Y3AgAl5 in P-62m, no. 189 by DFT (PBEsol) => heat of formation -0.52 eV/atom
Sr2SiF8 in C2/m, +1% uniaxial strain along [001] by DFT (PBEsol) => frequency of the lowest Γ-point optical mode (negative values denote imaginary frequencies) 77.92 cm^-1
ScNiF6 in R-3, no. 148, at p = 1.5 GPa by r2SCAN meta-GGA => largest single-site spin moment (m_max) 2.254 Bohr magnetons
LiHg2TlSe4 in I-42m by DFT (PBEsol) => elastic stiffness c44 18.14 GPa, highest Gamma-point phonon wavenumber of the calculated cell 341.1 cm^-1, polycrystalline Poisson's ratio ν (Hill average) 0.357, longitudinal sound speed in the polycrystalline material 2.800 km s⁻¹, aggregate shear-wave velocity VS 1.319 km s⁻¹, θD from elastic constants 145.9 K
inverse perovskite Sr3NSb by PBEsol on HSE06 bands + spin-orbit coupling => electron mobility (directional average, 300 K) 129.2 cm² V⁻¹ s⁻¹, electron mobility (strain-plane average, 300 K) 129.2 cm² V⁻¹ s⁻¹, electron drift mobility at 300 K, perpendicular to the strain plane 129.2 cm² V⁻¹ s⁻¹, μp at 300 K (isotropic average) 139.2 cm² V⁻¹ s⁻¹, average hole mobility in the strained plane at 300 K 139.2 cm² V⁻¹ s⁻¹, hole mobility μh normal to the plane of strain at 300 K 139.2 cm² V⁻¹ s⁻¹
CuSi2P3 in Cm, no. 8 by r2SCAN meta-GGA => volume per atom 17.9 Å3/atom
Ti3CoIr2Al6 in Cmmm, no. 65, at p = 10 GPa by DFT (PBEsol) => mean density of states in a window of roughly ±0.4 eV centred on EF 0.619 states/eV per atom
SrNiZnGa in R3m, no. 160, fixed SrAgZnGa cell by revTPSS => calculated band gap Eg 0.00 eV
CeSnO4 in P4/mmm, no. 123, (001)-plane biaxial strain: -4.5% by r2SCAN meta-GGA => frequency of the lowest Γ-point optical mode (negative values denote imaginary frequencies) -305.1 cm^-1
LaYV2O8 in I-4m2, no. 119 by r2SCAN meta-GGA => VRH shear modulus G 42.29 GPa, VRH Young's modulus 114.1 GPa, highest Gamma-point phonon wavenumber of the calculated cell 908.0 cm^-1, energy relative to the composition-weighted average of LaVO4 and YVO4 in their I41/amd forms 17.04 meV/atom, polycrystalline Poisson's ratio ν (Hill average) 0.349, longitudinal sound speed in the polycrystalline material 6.413 km s⁻¹
Hf3Fe2Ni in P4/mmm by vdW-DF2 => volume per atom 16.5 Å3/atom
Heusler TiRu2Al in Fm-3m, no. 225 by HSE06 hybrid DFT => volume per atom 13.7 Å3/atom
KNaTeBr6 in P312, no. 149 by r2SCAN meta-GGA (remark: doubtful) => orientationally averaged effective hole mass (harmonic average) 3.841 m_0
rhombohedral LiNbO3 in R3c, no. 161, under +3.6% shear between [0001] and [1-100] by DFT (PBEsol) => total (electronic + ionic) dielectric constant 37.4; vs experiment: unstrained LiNbO3 (R3c): static permittivity 28 (single crystal, along polar axis)
LiGaO2 in I41/amd, no. 141 by r2SCAN meta-GGA => density ρ 5.209 g cm⁻³, mean nearest-neighbour (NN) spacing 1.971 angstrom, a-axis lattice constant 4.034 angstrom, unit-cell edge length c 8.514 angstrom, ⟨dNN⟩ (Ga site, 6-fold coordination) 2.001 angstrom; vs experiment: LiGaO2 (orthorhombic, class 2mm, Pna21): density 4.19 g/cm³
V4WRu in Cmmm, no. 65, ε_biax = -3% in the (001) plane, all other strains zero by r2SCAN meta-GGA (remark: without LO-TO splitting) => top zone-centre optical mode 372 cm^-1